{"compound": "YIn2GaSb4", "space_group": "Pmm2", "method": "r²SCAN", "remark": "doubtful: it includes the strain energy of another functional's geometry", "heat of formation [eV atom⁻¹]": -0.24}
{"compound": "In3AlP2Sb2", "space_group": "R3m", "system": "[11-20] axis strained uniaxially by +1%", "method": "r²SCAN", "remark": "doubtful: so small a gap may close between the k-points", "theoretical band gap [eV]": 0.02}